DFT results

crystal; system; functional; remark; result
gaseous trimethoxy(propyl)silane (Si(nPr)(OMe)3); Si atom (bonded to 3 O and C), isolated molecule; r²SCAN+rVV10; -; "shortest Si–O bond length 1.63 Å; largest bond length d(Si–O) 1.64 Å; Si–C bond length 1.85 Å"
dehydrated amorphous SiO2 with strained, exposed Si sites and 1.4 free OH/nm²; "surface Si atom (bonded to 3 O, and to N of the adsorbate; 1.0 Å below the adsorbate-free surface's top heavy atom) beside reacted trisilylamine (split into H6NSi2 (on Si) and SiH3 (on O)), adsorbed at a surface density of 0.69 × 10¹⁴ per cm²"; r²SCAN+rVV10; "one small patch, and a learned potential made the glass; the surface is metastable, as it has a lower form; other products may be lower"; "shortest Si–O bond length 1.64 Å; largest bond length d(Si–O) 1.65 Å; length of the Si-N bond to the adsorbed species 1.70 Å"
Al2O3(0001) (α phase, clean surface); Si atom (bonded to 4 O) of intact adsorbed Si(OEt)4, adsorbed at a surface density of 0.73 × 10¹⁴ per cm²; r²SCAN+rVV10; -; "shortest Si–O bond length 1.61 Å; largest bond length d(Si–O) 1.68 Å; height h above the top non-H atom of the adsorbate-free slab 3.4 Å"
bare RuAl(110); "Si atom (in C6H15O3Si; bonded to 3 O, and to Ru of the surface) of reacted Si(OEt)4 (split into C6H15O3Si (on Al and Ru) and C2H5O (on Al and Ru)), coverage 1.00 per nm²"; r²SCAN+rVV10; other products may be lower; "shortest Si–O bond length 1.66 Å; largest bond length d(Si–O) 1.72 Å; Si–Ru bond length to the surface 2.35 Å; height h above the top non-H atom of the adsorbate-free slab 2.1 Å"